DFT results

We ran DFT-r2SCAN on ordered K1.5Li1.5P (R-3m) and found that its volume per atom is 27 A^3/atom.
We ran r2SCAN+rVV10 on TlGe3SbTe5 (R3m) and found that its elastic shear modulus is 25 GPa and its elastic modulus is 61 GPa.
When MgBa3O4 (Amm2) is calculated with DFT-r2SCAN, the volume per atom is 20 A^3/atom.
When GaCa (Cmcm) is calculated with DFT-r2SCAN, the elastic shear modulus is 27 GPa and the elastic modulus is 66 GPa.